At the HSE06 level, a pair made of a C atom occupying an O lattice site and a Ge atom occupying a Ga lattice site (C_{O}–Ge_{Ga}) in monoclinic gallium sesquioxide (charge 0, spin 1/2, on the Ga site with 4 O at a mean 1.84 Å and the O site with 3 Ga at a mean 1.87 Å, about C1 symmetry, nucleus: O with 3 Ga at 1.85 to 1.94 Å, 2.96 Å from the atom with the most spin) shows a ¹⁷O A_iso of -11.4 MHz, a ¹⁷O anisotropic HFCC A_aniso (A∥ = A_iso + 2A_aniso) of -4.59 MHz, a nuclear quadrupole coupling constant of ¹⁷O of 6.63 MHz, a η of 0.09, a N↑ − N↓ in the atom's Voronoi cell of 0.031 electrons and a s-orbital spin population in the atom's PAW sphere of 0.001 electrons. According to r²SCAN on HSE06 geometries, a pair made of a Ga atom occupying an Al lattice site and a Mg atom occupying an Al lattice site (Ga_{Al}–Mg_{Al}) in sapphire (aluminum(III) oxide) (charge 0, spin 1/2, about C1 symmetry, nucleus: O with 4 Al at 1.88 to 2.03 Å, 2.48 Å from the atom with the most spin) (remark: in a test radical the isotropic part was over 25% off the all-electron value) has a ¹⁷O A_iso of -25.4 MHz and a ¹⁷O anisotropic HFCC A_aniso (A∥ = A_iso + 2A_aniso) of -27.7 MHz. At the r²SCAN on HSE06 geometries level, a pair made of a C atom occupying an O lattice site and a Ti atom occupying a Hf lattice site (C_{O}–Ti_{Hf}) in monoclinic hafnium(IV) oxide (charge -1, spin 1/2, on the O site with 4 Hf at a mean 2.20 Å, about C1 symmetry, nucleus: O with 1 Ti at 2.02 Å and 2 Hf at 2.04 to 2.10 Å, 2.73 Å from the atom with the most spin) (remark: this charge is never the stable one; in a test radical the isotropic part was over 25% off the all-electron value) shows a ¹⁷O A_iso of -7.21 MHz and a ¹⁷O anisotropic HFCC A_aniso (A∥ = A_iso + 2A_aniso) of -2.57 MHz. At the HSE06 level, a pair made of an Al atom occupying a Zr lattice site and a Ta atom occupying a Zr lattice site (Al_{Zr}–Ta_{Zr}) in baddeleyite (zirconium(IV) oxide) (charge +1, spin 1/2, about C1 symmetry, nucleus: O with 1 Al at 2.07 Å and 2 Zr at 2.31 to 2.36 Å, with the most spin) (remark: a lower, rearranged state exists) shows a ¹⁷O A_iso of -49.9 MHz, a ¹⁷O anisotropic HFCC A_aniso (A∥ = A_iso + 2A_aniso) of -129 MHz, a nuclear quadrupole coupling constant of ¹⁷O of -14.6 MHz, a η of 0.25, a N↑ − N↓ in the atom's Voronoi cell of 0.889 electrons and a s-orbital spin population in the atom's PAW sphere of 0.013 electrons. At the r²SCAN on HSE06 geometries level, N on O's site next to Na on Mg's site in MgO (Fm-3m) (charge -1, spin 1/2, about C4v symmetry, nucleus: O with 6 Mg at 2.09 to 2.14 Å, 2.94 Å from the atom with the most spin, mean of 4 alike) (remark: in a test radical the isotropic part was over 25% off the all-electron value) shows a ¹⁷O A_iso of -5.51 MHz and a ¹⁷O anisotropic HFCC A_aniso (A∥ = A_iso + 2A_aniso) of -3.48 MHz. At the r²SCAN on HSE06 geometries level, a Mo atom occupying a Sn lattice site (Mo_{Sn}) in rutile tin(IV) oxide (P42/mnm) (charge 0, spin 1, about C2h symmetry, nucleus: O with 1 Mo at 2.01 Å and 2 Sn at 2.09 Å, 2.01 Å from the atom with the most spin, mean of 2 alike) (remark: in a test radical the isotropic part was over 25% off the all-electron value) shows a ¹⁷O A_iso of 1.85 MHz and a ¹⁷O anisotropic HFCC A_aniso (A∥ = A_iso + 2A_aniso) of 1.76 MHz. According to PBEsol on HSE06 geometries, a W atom occupying a Hf lattice site (W_{Hf}) in hafnium zirconate (Pc) (polar orthorhombic phase, Hf and Zr in alternate (001) planes, charge 0, spin 1, about C1 symmetry, nucleus: O with 1 W at 2.04 Å, 1 Hf at 2.13 Å and 1 Zr at 2.16 Å, 2.04 Å from the atom with the most spin) has a ¹⁷O A_iso of 2.88 MHz, a ¹⁷O anisotropic HFCC A_aniso (A∥ = A_iso + 2A_aniso) of 2.13 MHz, a nuclear quadrupole coupling constant of ¹⁷O of 2.52 MHz and a N↑ − N↓ in the atom's Voronoi cell of 0.080 electrons. At the HSE06 level, a pair made of an Al atom occupying a Si lattice site and a La atom occupying a Hf lattice site (Al_{Si}–La_{Hf}) in hafnium(IV) silicate (I41/amd) (charge -1, spin 1/2, about C1 symmetry, nucleus: O with 1 Al at 1.69 Å, 1 Hf at 2.02 Å and 1 La at 2.35 Å, 2.47 Å from the atom with the most spin) shows a ¹⁷O A_iso of -7.96 MHz, a ¹⁷O anisotropic HFCC A_aniso (A∥ = A_iso + 2A_aniso) of -19.5 MHz, a nuclear quadrupole coupling constant of ¹⁷O of 2.74 MHz, a η of 0.31, a N↑ − N↓ in the atom's Voronoi cell of 0.108 electrons and a s-orbital spin population in the atom's PAW sphere of 0.002 electrons. At the PBEsol on HSE06 geometries level, a pair made of a B atom occupying a Si lattice site and the Li interstitial (B_{Si}–Li_{i}) in α-quartz silicon(IV) oxide (P3221) (charge -1, spin 1/2, about C1 symmetry, nucleus: O with 2 Si at 1.59 to 1.66 Å, 1.66 Å from the atom with the most spin) (remark: this charge is never the stable one) shows a ¹⁷O A_iso of -28.9 MHz, a ¹⁷O anisotropic HFCC A_aniso (A∥ = A_iso + 2A_aniso) of -3.07 MHz, a nuclear quadrupole coupling constant of ¹⁷O of -5.23 MHz and a N↑ − N↓ in the atom's Voronoi cell of 0.026 electrons. At the r²SCAN on HSE06 geometries level, a pair made of a N atom occupying an O lattice site and a N atom occupying an O lattice site (N_{O}–N_{O}) in cubic yttrium sesquioxide (charge +2, spin 1, about C2 symmetry, nucleus: O with 4 Y at 2.18 to 2.37 Å, 3.45 Å from the atom with the most spin, mean of 2 alike) (remark: in a test radical the isotropic part was over 25% off the all-electron value) shows a ¹⁷O A_iso of -0.97 MHz and a ¹⁷O anisotropic HFCC A_aniso (A∥ = A_iso + 2A_aniso) of -0.73 MHz. At the DD-PBE0 on HSE06 geometries level, an Os atom occupying a Ti lattice site (Os_{Ti}) in tetragonal strontium titanium trioxide (charge +1, spin 3/2, about C1 symmetry, nucleus: O with 2 Ti at 1.88 to 2.03 Å and 2 Sr at 2.68 to 2.70 Å, 4.27 Å from the atom with the most spin, mean of 2 alike) (remark: some of the distortion may be the host's own) shows a ¹⁷O A_iso of -0.31 MHz, a ¹⁷O anisotropic HFCC A_aniso (A∥ = A_iso + 2A_aniso) of -0.42 MHz, a nuclear quadrupole coupling constant of ¹⁷O of -0.89 MHz and a N↑ − N↓ in the atom's Voronoi cell of 0.006 electrons.